According to CCSD(T)//ωB97X-D3(BJ), the gas-phase ion-pair formation e⁻ + VH(NHMe)3 → V(NHMe)3⁺ + H⁻ + e⁻ (remark: not checked against measurements; some of this molecule's thresholds have a large triples correction) has a thermochemical reaction threshold ΔE(0 K) of 7.88 eV.
At the B2GP-PLYP-D3(BJ)//ωB97X-D3(BJ) level, the gas-phase dissociative ionization e⁻ + CoCp(CO)(OH2) → Co(CO)(OH2) + Cp⁺ + 2 e⁻ (remark: not checked against measurements; a ground state's spin is unsure; spin-contaminated; an electronic state is unsure) shows a thermochemical reaction threshold ΔE(0 K) of 11.28 eV.
At the r2SCAN-D4//ωB97X-D3(BJ) level, the gas-phase dissociative ionization e⁻ + BH(iPr)2 → BH(iPr) + iPr⁺ + 2 e⁻ (remark: not checked against measurements) shows a thermochemical reaction threshold ΔE(0 K) of 11.19 eV.
At the CCSD(T)//ωB97X-D3(BJ) level, dissociative electron ionisation of an isolated Nb(NH₂)₅ molecule into Nb(NH₂)₄⁺, neutral NH₂ and 2 outgoing electrons (remark: not checked against measurements) shows a thermochemical reaction threshold ΔE(0 K) of 8.50 eV.
According to PBE0-D3(BJ)//ωB97X-D3(BJ), the gas-phase dissociative electron attachment e⁻ + CrCp(CO)2(NO) → CrCp(CO)2 + NO⁻ (remark: not checked against measurements; the double hybrid and the other functionals disagree) has a thermochemical reaction threshold ΔE(0 K) of 2.25 eV.
According to ωB97M-V//ωB97X-D3(BJ), the gas-phase ion-pair formation e⁻ + Cu(dmae)2 → Cu(dmae)⁻ + dmae⁺ (rearranged) + e⁻ (dmae: 2-dimethylaminoethoxo) (remark: not checked against measurements) has a thermochemical reaction threshold ΔE(0 K) of 7.97 eV.
According to PBE0-D3(BJ)//ωB97X-D3(BJ), the gas-phase dissociative ionization Pd(NH$_{2}$)(hfac) + e⁻ → Pd(NH$_{2}$) + hfac⁺ (rearranged) + 2 e⁻ (hfac: hexafluoroacetylacetonato) (remark: not checked against measurements) has a thermochemical reaction threshold ΔE(0 K) of 13.21 eV.
According to PBE0-D3(BJ)//ωB97X-D3(BJ), the gas-phase dissociative ionization e⁻ + TeMe(OtBu) → Te(OtBu)⁺ + CH3 + 2 e⁻ (remark: not checked against measurements) has a thermochemical reaction threshold ΔE(0 K) of 10.09 eV.
According to CCSD(T)//ωB97X-D3(BJ), the gas-phase dissociative electron attachment e⁻ + VH(vinyl)3 → VH(vinyl)2 + C2H3⁻ (remark: not checked against measurements; some of this molecule's thresholds have a large triples correction) has a thermochemical reaction threshold ΔE(0 K) of 1.72 eV.
According to B2GP-PLYP-D3(BJ)//ωB97X-D3(BJ), the gas-phase dissociative electron attachment e⁻ + S(NHMe)(NEtMe) → S(NEtMe) + NHMe⁻ (remark: not checked against measurements) has a thermochemical reaction threshold ΔE(0 K) of 1.80 eV.
At the ωB97M-V//ωB97X-D3(BJ) level, the gas-phase dissociative ionization e⁻ + PhNMe2 → Ph + NMe2⁺ (rearranged) + 2 e⁻ (parent molecule: N,N-dimethylaniline) shows a thermochemical reaction threshold ΔE(0 K) of 9.76 eV.
According to ωB97M-V//ωB97X-D3(BJ), the gas-phase ion-pair formation e⁻ + TeH(SMe) → TeH⁻ + SMe⁺ (rearranged) + e⁻ (remark: not checked against measurements) has a thermochemical reaction threshold ΔE(0 K) of 7.90 eV.
At the PBE0-D3(BJ)//ωB97X-D3(BJ) level, the gas-phase dissociative ionization e⁻ + Co(CO)2(NO)(NMe3) → Co(CO)(NO)(NMe3) + CO⁺ + 2 e⁻ (remark: not checked against measurements) shows a thermochemical reaction threshold ΔE(0 K) of 15.28 eV.
According to r2SCAN-D4//ωB97X-D3(BJ), the gas-phase dissociative electron attachment e⁻ + Nb(O)HEt2 → NbHEt2 + O⁻ (remark: not checked against measurements) has a thermochemical reaction threshold ΔE(0 K) of 6.31 eV.
According to ωB97M-V//ωB97X-D3(BJ), the gas-phase dissociative electron attachment e⁻ + AlCl₂(hmds) → AlCl₂ + hmds⁻ (hmds: bis(trimethylsilyl)amido) (remark: not checked against measurements) has a thermochemical reaction threshold ΔE(0 K) of 2.34 eV.
According to r2SCAN-D4//ωB97X-D3(BJ), the gas-phase ion-pair formation e⁻ + Ni(OH)(dmap) → Ni(dmap)⁺ + OH⁻ + e⁻ (dmap: 1-dimethylamino-2-propoxo) (remark: not checked against measurements) has a thermochemical reaction threshold ΔE(0 K) of 8.88 eV.